Relaxed structures from a DFT study of Au on Ga's site at the As core of the Lomer edge dislocation in GaAs (F-43m)

They can include metastable forms and reference structures, such as a clean host or a free molecule. Learned potentials proposed many of the starting structures, and made any amorphous part.

The defect in the dipole's cell (As280AuGa279), relaxed in r2SCAN:
560
Lattice="19.9079 -20.1493 -2.0116 19.9108 20.1493 1.9971 0 0 16.0337" pbc="T T T"
Ga 19.965 -18.007 -0.011
As 22.06 -16.568 -0.009
As 18.093 -16.513 -0.01
Ga 24.445 -12.282 -0.011
Ga 20.46 -12.25 -0.01
Ga 12.635 -12.059 0.025
Ga 16.57 -12.141 -0.011
As 26.519 -10.877 -0.011
As 18.553 -10.751 -0.01
As 22.469 -10.808 -0.011
As 14.635 -10.713 0.005
Ga 8.635 -6.695 0.002
Ga 12.595 -6.694 0
Ga 16.498 -6.575 -0.002
Ga 20.372 -6.475 -0.008
Ga 24.384 -6.459 -0.008
Ga 28.472 -6.365 -0.009
Ga 32.579 -6.366 -0.01
As 10.615 -5.377 -0.002
As 6.73 -5.24 -0.001
As 14.5 -5.24 -0.003
As 18.354 -5.045 -0.006
As 22.32 -5.024 -0.008
As 26.361 -4.96 -0.005
As 34.689 -4.961 -0.007
As 30.525 -4.838 -0.007
Ga 9.399 -1.249 -0.004
Ga 11.833 -1.249 -0.004
Ga 5.558 -0.832 -0.002
Ga 15.672 -0.831 -0.007
Ga 1.547 -0.747 -0.002
Ga 19.685 -0.747 -0.008
Ga 23.721 -0.7 -0.012
Ga 37.33 -0.7 -0.017
Ga 27.827 -0.593 -0.006
Ga 33.225 -0.594 -0.009
As 30.528 4.39 1.869
As 19.564 -19.403 1.996
Ga 18.37 -15.107 1.997
Ga 22.3 -15.147 1.996
As 20.385 -13.672 1.996
As 24.375 -13.735 1.995
As 16.593 -13.506 1.998
Ga 10.615 -9.372 2
Ga 14.626 -9.354 1.999
Ga 18.541 -9.363 1.998
Ga 22.464 -9.363 1.995
Ga 26.506 -9.387 1.994
Ga 30.525 -9.394 1.993
As 8.611 -8.044 2.001
As 12.619 -8.043 1.999
As 16.578 -7.949 1.998
As 20.478 -7.899 1.996
As 24.471 -7.921 1.995
As 28.514 -7.865 1.994
Ga 10.615 -4.041 2
Ga 6.847 -3.876 2.001
Ga 14.385 -3.876 1.999
Ga 18.158 -3.63 1.997
Ga 22.131 -3.593 1.996
Ga 26.229 -3.497 1.998
Ga 34.823 -3.498 1.996
Ga 30.526 -3.335 1.996
As 8.791 -2.523 2
As 12.439 -2.524 2
As 5.124 -2.224 2.002
As 16.106 -2.223 1.998
As 20.045 -2.151 1.997
As 24.056 -2.111 1.996
As 36.994 -2.111 1.991
As 28.228 -1.989 2.003
As 32.823 -1.99 2.001
Ga 8.188 1.903 2.001
Ga 13.043 1.903 1.998
Ga 4.065 2.091 2.002
Ga 17.168 2.092 1.996
Ga 21.177 2.142 1.993
Ga 25.114 2.2 1.985
Ga 35.94 2.199 1.979
Ga 28.8 2.783 1.996
Ga 32.252 2.779 1.994
As 10.616 3.103 2
As 6.25 3.463 2.001
As 14.982 3.463 1.998
As 19.081 3.581 1.997
As 23.049 3.636 1.995
As 26.729 3.945 1.984
As 34.323 3.942 1.981
Ga 8.605 7.721 2
Ga 12.629 7.721 1.999
Ga 16.696 7.867 1.997
Ga 20.682 7.9 1.995
Ga 24.57 8.01 1.99
Ga 28.505 8.091 2.024
As 10.617 9.25 2
As 14.622 9.272 1.999
As 18.673 9.341 1.997
As 22.588 9.399 1.992
As 26.506 9.437 2.006
As 30.526 9.401 2.019
Ga 24.643 13.575 1.998
Ga 16.758 13.69 2.001
Ga 20.769 13.673 1.998
As 18.822 15.125 1.999
As 22.787 15.105 1.998
Ga 19.965 -18.008 4.004
As 22.061 -16.569 4
As 18.093 -16.513 4.002
Ga 24.445 -12.282 4
Ga 20.46 -12.25 4.002
Ga 12.634 -12.06 3.973
Ga 16.57 -12.14 4.008
As 26.519 -10.878 3.999
As 18.552 -10.751 4.005
As 22.468 -10.808 4
As 14.634 -10.714 3.991
Ga 8.635 -6.695 4
Ga 12.595 -6.694 3.998
Ga 16.498 -6.575 3.999
Ga 20.372 -6.475 4
Ga 24.384 -6.458 3.999
Ga 28.472 -6.364 3.998
Ga 32.579 -6.365 3.997
As 10.614 -5.377 4.002
As 6.73 -5.24 4.003
As 14.5 -5.24 4.001
As 18.354 -5.044 4
As 22.32 -5.024 4
As 26.361 -4.96 3.998
As 34.689 -4.96 3.996
As 30.525 -4.836 3.997
Ga 9.399 -1.249 4.003
Ga 11.832 -1.249 4.004
Ga 5.558 -0.831 4.006
Ga 15.672 -0.831 4.001
Ga 1.546 -0.745 4.007
Ga 19.685 -0.745 4.001
Ga 23.723 -0.691 3.999
Ga 37.328 -0.691 3.995
Ga 27.833 -0.559 3.998
Ga 33.22 -0.559 3.996
As 7.753 0.522 4.006
As 13.477 0.522 4.003
As 3.685 0.689 4.007
As 17.546 0.689 4.001
As 21.576 0.746 4
As 25.613 0.831 4
As 35.44 0.831 3.994
As 29.283 1.433 3.997
As 31.768 1.432 3.997
Ga 10.617 4.631 4.005
Ga 6.421 4.906 4.006
Ga 14.812 4.905 4.003
Ga 18.842 5.002 4.002
Ga 22.771 5.042 4.001
Ga 26.5 5.276 3.998
Ga 34.551 5.272 3.996
Au 30.525 5.591 3.998
As 8.59 6.215 4.005
As 12.642 6.215 4.004
As 16.766 6.413 4.003
As 20.756 6.477 4.001
As 24.545 6.645 3.999
As 28.366 6.712 3.999
As 32.686 6.708 3.996
Ga 14.636 10.762 4.004
Ga 18.678 10.785 4.003
Ga 22.601 10.787 4
Ga 26.514 10.795 3.999
As 16.671 12.228 4.004
As 24.563 12.201 3.999
As 12.628 12.284 4.005
As 20.663 12.25 4.001
Ga 22.983 16.519 4.001
Ga 19.012 16.556 4.002
As 21.097 17.999 4.001
As 19.564 -19.409 6.007
Ga 18.306 -15.096 6.006
Ga 22.27 -15.144 6.004
As 20.343 -13.673 6.006
As 24.357 -13.737 6.004
As 16.494 -13.515 6.012
Ga 10.615 -9.382 5.98
Ga 14.625 -9.353 5.993
Ga 18.542 -9.359 6.007
Ga 22.465 -9.362 6.004
Ga 26.506 -9.386 6.003
Ga 30.525 -9.394 6.001
As 8.613 -8.046 5.998
As 12.616 -8.046 5.996
As 16.578 -7.948 5.998
As 20.479 -7.896 6.005
As 24.471 -7.92 6.002
As 28.514 -7.864 6.001
Ga 10.615 -4.043 6.005
Ga 6.846 -3.877 6.006
Ga 14.385 -3.877 6.005
Ga 18.158 -3.63 6.003
Ga 22.131 -3.593 6.003
Ga 26.229 -3.497 5.998
Ga 34.823 -3.498 5.996
Ga 30.526 -3.335 5.999
As 8.791 -2.524 6.007
As 12.439 -2.526 6.008
As 5.125 -2.224 6.01
As 16.106 -2.224 6.005
As 20.045 -2.151 6.004
As 24.056 -2.111 6.002
As 36.994 -2.111 5.998
As 28.228 -1.989 5.994
As 32.823 -1.99 5.991
Ga 8.189 1.901 6.011
Ga 13.043 1.901 6.008
Ga 4.066 2.09 6.014
Ga 17.167 2.09 6.007
Ga 21.176 2.141 6.009
Ga 25.113 2.199 6.015
Ga 35.94 2.199 6.01
Ga 28.799 2.782 5.998
Ga 32.252 2.779 6
As 10.616 3.103 6.009
As 6.25 3.462 6.011
As 14.982 3.462 6.008
As 19.08 3.58 6.006
As 23.048 3.635 6.007
As 26.728 3.944 6.013
As 34.323 3.942 6.011
Ga 8.605 7.721 6.01
Ga 12.629 7.721 6.009
Ga 16.697 7.867 6.008
Ga 20.682 7.899 6.007
Ga 24.57 8.01 6.009
Ga 28.504 8.092 5.974
As 10.617 9.249 6.009
As 14.622 9.271 6.008
As 18.673 9.34 6.008
As 22.588 9.399 6.008
As 26.505 9.438 5.993
As 30.525 9.401 5.976
Ga 24.643 13.575 6
Ga 16.759 13.69 6.007
Ga 20.77 13.674 6.005
As 18.822 15.125 6.006
As 22.787 15.105 6.003
As 30.527 4.389 6.127
Ga 19.958 -18.006 8.01
As 22.053 -16.569 8.008
As 18.083 -16.512 8.009
Ga 24.441 -12.282 8.008
Ga 20.452 -12.249 8.01
Ga 16.558 -12.138 8.014
Ga 12.648 -11.96 8.021
As 26.517 -10.879 8.006
As 18.545 -10.753 8.011
As 22.464 -10.809 8.008
As 10.615 -10.68 8.013
As 14.655 -10.669 8.014
Ga 8.636 -6.698 8.003
Ga 12.594 -6.697 8.001
Ga 16.498 -6.574 8.003
Ga 20.373 -6.474 8.008
Ga 24.385 -6.458 8.005
Ga 28.472 -6.365 8.004
Ga 32.579 -6.365 8.003
As 10.615 -5.378 8.007
As 6.731 -5.242 8.008
As 14.499 -5.242 8.006
As 18.354 -5.044 8.005
As 22.321 -5.023 8.007
As 26.361 -4.959 8.001
As 34.689 -4.96 7.999
As 30.525 -4.837 8.001
Ga 9.398 -1.254 8.013
Ga 11.832 -1.254 8.014
Ga 5.559 -0.835 8.016
Ga 15.671 -0.835 8.011
Ga 1.548 -0.749 8.018
Ga 19.683 -0.75 8.011
Ga 23.72 -0.7 8.011
Ga 37.33 -0.7 8.006
Ga 27.827 -0.593 8.003
Ga 33.225 -0.594 8.001
As 7.754 0.518 8.015
As 13.476 0.518 8.012
As 3.686 0.685 8.018
As 17.545 0.685 8.011
As 21.575 0.739 8.011
As 25.613 0.815 8.014
As 35.439 0.816 8.009
As 29.277 1.387 7.983
As 31.775 1.385 7.984
Ga 10.616 4.63 8.013
Ga 6.41 4.907 8.015
Ga 14.823 4.906 8.011
Ga 18.871 5.005 8.01
Ga 22.835 5.053 8.01
Ga 26.663 5.315 8.016
Ga 34.388 5.315 8.014
As 8.585 6.215 8.014
As 12.647 6.214 8.013
As 16.784 6.411 8.012
As 20.798 6.476 8.011
As 24.646 6.634 8.013
As 28.501 6.845 8.031
As 32.55 6.845 8.029
Ga 14.636 10.763 8.012
Ga 18.677 10.786 8.012
Ga 22.599 10.79 8.01
Ga 26.514 10.797 7.995
As 16.671 12.228 8.011
As 24.562 12.203 8
As 12.627 12.285 8.012
As 20.662 12.253 8.011
Ga 22.983 16.519 8.007
Ga 19.012 16.557 8.01
As 21.097 17.999 8.008
Ga 30.525 5.614 8.127
As 19.562 -19.407 10.013
Ga 18.3 -15.095 10.013
Ga 22.267 -15.144 10.012
As 20.339 -13.673 10.013
As 24.354 -13.737 10.011
As 16.485 -13.518 10.015
Ga 18.542 -9.359 10.014
Ga 22.465 -9.362 10.011
Ga 26.506 -9.387 10.01
Ga 30.525 -9.394 10.009
Ga 10.615 -9.336 10.017
Ga 14.64 -9.322 10.015
As 8.604 -8.024 10.018
As 12.626 -8.024 10.016
As 16.591 -7.929 10.015
As 20.479 -7.897 10.012
As 24.472 -7.919 10.01
As 28.514 -7.864 10.009
Ga 10.615 -4.05 10.017
Ga 6.849 -3.886 10.018
Ga 14.382 -3.886 10.016
Ga 18.154 -3.637 10.014
Ga 22.128 -3.596 10.013
Ga 26.224 -3.508 10.007
Ga 34.828 -3.509 10.006
Ga 30.526 -3.348 10.008
As 8.792 -2.53 10.017
As 12.438 -2.531 10.018
As 5.128 -2.23 10.02
As 16.102 -2.23 10.015
As 20.041 -2.156 10.015
As 24.055 -2.116 10.014
As 36.995 -2.117 10.009
As 28.226 -2.008 10.004
As 32.825 -2.009 10.003
Ga 8.187 1.901 10.019
Ga 13.045 1.902 10.016
Ga 4.061 2.091 10.021
Ga 17.171 2.092 10.014
Ga 21.182 2.143 10.014
Ga 25.121 2.207 10.015
Ga 35.931 2.208 10.009
Ga 28.784 2.685 10.012
Ga 32.267 2.684 10.012
As 10.616 3.103 10.017
As 6.247 3.462 10.019
As 14.985 3.462 10.016
As 19.087 3.58 10.014
As 23.058 3.636 10.014
As 26.761 3.935 10.014
As 34.29 3.934 10.012
Ga 8.603 7.721 10.018
Ga 12.63 7.721 10.017
Ga 16.701 7.866 10.015
Ga 20.69 7.9 10.014
Ga 24.582 8.011 10.015
Ga 28.493 8.189 10.021
As 10.617 9.249 10.017
As 14.624 9.27 10.016
As 18.677 9.339 10.015
As 22.596 9.397 10.014
As 26.485 9.48 10.015
Ga 24.643 13.576 10.004
Ga 16.758 13.691 10.014
Ga 20.769 13.675 10.014
As 18.821 15.127 10.014
As 22.787 15.106 10.009
As 30.525 4.268 10.066
Ga 19.958 -18.006 12.017
As 22.053 -16.569 12.016
As 18.083 -16.512 12.017
Ga 24.441 -12.282 12.015
Ga 20.453 -12.248 12.016
Ga 16.559 -12.138 12.016
Ga 12.648 -11.96 12.01
As 26.517 -10.878 12.015
As 18.545 -10.752 12.017
As 22.464 -10.808 12.015
As 10.615 -10.68 12.021
As 14.656 -10.669 12.016
Ga 8.636 -6.698 12.033
Ga 12.594 -6.697 12.031
Ga 16.497 -6.575 12.027
Ga 20.372 -6.476 12.017
Ga 24.384 -6.46 12.015
Ga 28.471 -6.367 12.014
Ga 32.58 -6.368 12.013
As 10.615 -5.379 12.026
As 6.732 -5.243 12.027
As 14.499 -5.243 12.026
As 18.353 -5.046 12.022
As 22.32 -5.026 12.016
As 26.361 -4.961 12.014
As 34.689 -4.962 12.013
As 30.525 -4.842 12.014
Ga 9.399 -1.253 12.02
Ga 11.833 -1.253 12.021
Ga 5.558 -0.834 12.023
Ga 15.672 -0.834 12.018
Ga 1.547 -0.748 12.024
Ga 19.685 -0.748 12.018
Ga 23.723 -0.697 12.016
Ga 37.328 -0.697 12.012
Ga 27.818 -0.619 12.015
Ga 33.234 -0.619 12.013
As 7.754 0.519 12.022
As 13.477 0.519 12.019
As 3.684 0.686 12.024
As 17.546 0.686 12.017
As 21.578 0.742 12.017
As 25.618 0.818 12.017
As 35.434 0.819 12.011
As 29.278 1.343 12.014
As 31.773 1.342 12.014
Ga 10.617 4.631 12.021
Ga 6.408 4.907 12.023
Ga 14.825 4.907 12.019
Ga 18.875 5.005 12.018
Ga 22.841 5.053 12.017
Ga 26.673 5.309 12.015
Ga 34.379 5.309 12.013
Ga 30.526 5.61 12.015
As 8.585 6.215 12.022
As 12.648 6.215 12.021
As 16.786 6.411 12.019
As 20.802 6.476 12.018
As 24.655 6.631 12.016
As 28.504 6.847 12.016
As 32.547 6.847 12.013
Ga 14.636 10.762 12.02
Ga 18.677 10.787 12.019
Ga 22.6 10.79 12.016
Ga 26.502 10.826 12.016
As 16.67 12.229 12.019
As 24.55 12.22 12.016
As 12.628 12.285 12.019
As 20.662 12.252 12.017
Ga 22.987 16.514 12.018
Ga 19.014 16.554 12.02
As 21.1 17.994 12.018
As 19.563 -19.408 14.02
Ga 18.306 -15.095 14.021
Ga 22.271 -15.144 14.02
As 20.344 -13.673 14.02
As 24.357 -13.737 14.019
As 16.494 -13.515 14.018
Ga 14.626 -9.353 14.037
Ga 18.543 -9.36 14.021
Ga 22.465 -9.361 14.019
Ga 26.507 -9.386 14.019
Ga 30.525 -9.394 14.018
As 8.613 -8.047 14.038
As 12.616 -8.046 14.036
As 16.579 -7.948 14.032
As 20.479 -7.897 14.021
As 24.472 -7.919 14.02
As 28.514 -7.864 14.019
Ga 10.616 -4.043 14.029
Ga 6.847 -3.878 14.029
Ga 14.385 -3.878 14.027
Ga 18.158 -3.631 14.024
Ga 22.129 -3.596 14.02
Ga 26.224 -3.508 14.023
Ga 34.828 -3.509 14.021
Ga 30.526 -3.349 14.019
As 8.792 -2.525 14.026
As 12.439 -2.526 14.027
As 5.125 -2.225 14.028
As 16.106 -2.225 14.024
As 20.044 -2.153 14.022
As 24.055 -2.117 14.019
As 36.995 -2.117 14.014
As 28.226 -2.008 14.025
As 32.825 -2.009 14.023
Ga 8.187 1.902 14.026
Ga 13.045 1.902 14.023
Ga 4.061 2.091 14.028
Ga 17.171 2.092 14.021
Ga 21.183 2.143 14.021
Ga 25.121 2.208 14.019
Ga 35.931 2.208 14.014
Ga 28.784 2.685 14.017
Ga 32.267 2.684 14.016
As 10.616 3.103 14.025
As 6.247 3.463 14.026
As 14.985 3.462 14.023
As 19.087 3.58 14.022
As 23.058 3.636 14.021
As 26.761 3.935 14.017
As 34.29 3.934 14.014
As 30.526 4.269 13.963
Ga 8.603 7.721 14.026
Ga 12.63 7.721 14.024
Ga 16.701 7.867 14.023
Ga 20.689 7.901 14.021
Ga 24.582 8.011 14.017
Ga 28.493 8.189 14.01
As 10.617 9.25 14.025
As 14.624 9.271 14.024
As 18.677 9.34 14.023
As 22.596 9.398 14.019
As 26.485 9.48 14.017
Ga 24.644 13.575 14.027
Ga 16.759 13.689 14.024
Ga 20.77 13.673 14.022
As 18.822 15.123 14.022
As 22.787 15.104 14.025
Ga 10.615 -9.382 14.054
Ga 30.526 5.614 15.902
As 7.753 0.521 16.031
As 13.477 0.521 16.028
As 3.685 0.687 16.032
As 17.546 0.688 16.025
As 21.577 0.742 16.024
As 25.614 0.816 16.02
As 35.439 0.816 16.014
As 29.276 1.387 16.044
As 31.775 1.385 16.043
Ga 10.617 4.631 16.029
Ga 6.41 4.907 16.031
Ga 14.823 4.907 16.027
Ga 18.871 5.005 16.026
Ga 22.835 5.054 16.025
Ga 26.663 5.316 16.014
Ga 34.388 5.315 16.012
As 8.585 6.215 16.03
As 12.647 6.215 16.028
As 16.784 6.412 16.027
As 20.798 6.476 16.025
As 24.646 6.635 16.019
As 28.501 6.845 16
As 32.551 6.845 15.997
Ga 14.636 10.763 16.028
Ga 18.676 10.787 16.027
Ga 22.599 10.79 16.024
Ga 26.514 10.797 16.037
As 16.67 12.229 16.029
As 24.562 12.202 16.032
As 12.628 12.285 16.03
As 20.662 12.252 16.026
Ga 22.984 16.517 16.027
Ga 19.014 16.553 16.027
As 21.097 17.996 16.026
